Computed values

LuMoFe (space group Imma) / SevenNet-0 (machine-learned potential) / heat of formation -0.12 eV atom⁻¹
hexagonal NiSiZr (space group P-62m) / r2SCAN / heat of formation -0.86 eV atom⁻¹
trigonal Cu4Ir3Ta3 (space group P3m1) / LDA (remark: doubtful: it includes the strain energy of another functional's geometry) / heat of formation 0.17 eV atom⁻¹
ZnIrBr6 (space group P-3) / PET-OMAD-S (machine-learned potential) / heat of formation -0.52 eV atom⁻¹
hexagonal iron monogermanide / MS2 (remark: doubtful: it includes the strain energy of another functional's geometry) / heat of formation -0.16 eV atom⁻¹
hexagonal Ge2Ni3Ti (space group P63/mmc) / r2SCAN / heat of formation -0.44 eV atom⁻¹
trigonal ordered MoS0.75Se0.25Te (space group P3m1) / rev-vdW-DF2 / heat of formation -0.54 eV atom⁻¹
tetragonal ordered In0.8Ga0.2As (space group I-4) / r2SCAN / heat of formation -0.40 eV atom⁻¹
tetragonal Ca2LuP3Pt7 (space group I-4m2) / r²SCAN+SOC / heat of formation -1.12 eV atom⁻¹
tetragonal AlAu4Zn2 (space group I4/mmm) / revTPSS (remark: doubtful: it includes the strain energy of another functional's geometry) / heat of formation -0.19 eV atom⁻¹
Li4MnTe4 (space group I-42m) / r2SCAN / heat of formation -0.76 eV atom⁻¹
YAuZn4 (space group F-43m) / r²SCAN+rVV10 / heat of formation -0.27 eV atom⁻¹
orthorhombic AlCoGaSc (space group Cmc21) / r2SCAN / heat of formation -0.53 eV atom⁻¹
cubic nickel digermanide (space group Fm-3m) / PBEsol / heat of formation -0.24 eV atom⁻¹
monoclinic CdCu3Pd (space group C2/c) / HSE06 (remark: doubtful: it includes the strain energy of another functional's geometry) / heat of formation -0.15 eV atom⁻¹
orthorhombic CoCuPtTi (space group Pmmm) / MACE-MPA-0 (machine-learned potential) / heat of formation -0.47 eV atom⁻¹
tetragonal AgAs2In3S2 (space group P-4m2) / LDA / heat of formation -0.33 eV atom⁻¹
tetragonal Al2Co2IrRhTi2 (space group P-4m2) / vdW-DF-cx (remark: doubtful: it includes the strain energy of another functional's geometry) / heat of formation -0.82 eV atom⁻¹
Po2As2Se (space group R-3m) / LDA (remark: doubtful: it includes the strain energy of another functional's geometry) / heat of formation -0.02 eV atom⁻¹
rhombohedral Al4CuGe2Y (space group R-3m) / HSE06 / heat of formation -0.40 eV atom⁻¹
orthorhombic FeMnNi3 (space group Imm2) / PET-OMat-S (machine-learned potential) / heat of formation -0.04 eV atom⁻¹
monoclinic Co4In3Sn3 (space group P2/c) / PBEsol / heat of formation -0.06 eV atom⁻¹
orthorhombic HfNi4Sb4Ti2 (space group Ama2) / HSE06 / heat of formation -0.70 eV atom⁻¹
trigonal As2F6H8Ti (space group P-3m1) / SevenNet-l3i5+D3(BJ) (machine-learned potential) (remark: doubtful: it relaxed to a cell whose proportions differ from the given one's by over 8%) / heat of formation -1.13 eV atom⁻¹
monoclinic Ca2CoPt3 (space group C2/m) / r2SCAN / heat of formation -0.82 eV atom⁻¹
MgIn2S3 (space group P-3m1) / PET-OMat-S (machine-learned potential) / heat of formation -0.70 eV atom⁻¹
Zr2NiAu (space group Pmc21) / HSE06 / heat of formation -0.46 eV atom⁻¹
orthorhombic O6Pb2SnZr (space group Pmm2) / SevenNet-l3i5 (machine-learned potential) / heat of formation -1.91 eV atom⁻¹
tetragonal FePt9W2 (space group P4/mmm) / BLYP (remark: doubtful: it includes the strain energy of another functional's geometry) / heat of formation -0.08 eV atom⁻¹
rhombohedral CrN5Nb2Ti2 (space group R3m) / PBEsol / heat of formation -1.34 eV atom⁻¹
monoclinic BeCuGaSe3 (space group Cc) / PBEsol (remark: doubtful: it relaxed to a cell whose proportions differ from the given one's by over 8%) / heat of formation -0.55 eV atom⁻¹
GePb2 (space group P-3m1) / r2SCAN / heat of formation 0.24 eV atom⁻¹